Compound & Space group & System & Functional & Lowest zone-centre optic mode frequency (negative when imaginary) [cm⁻¹] & Average lattice thermal conductivity at 300 K [W/mK] & Orientation-averaged phonon thermal conductivity at 300 K for isotopically pure material [W/mK] \\
\hline
zinc-blende BeS & F-43m & -1% biaxial strain in the (110) plane & r²SCAN & 561.3 & 164.1 & 179.3 \\